First-principles data

compound & space group & system & theory & result \\
\hline
cubic magnesium hexafluorozirconate & - & gap: HSE06, wavelength: 589, thickness: 500 & r2SCAN with independent particles and HSE06's gap, at 589 nm & refractive index at 589 nm (for photon energies below the direct gap) 1.41; optical birefringence at λ = 589 nm (provided ħω is below the direct bandgap) 0.000 \\
InNbO$_{4}$ (indium niobate) & C2/m & - & DFT-HSE06 & formation enthalpy -2.31 eV/atom \\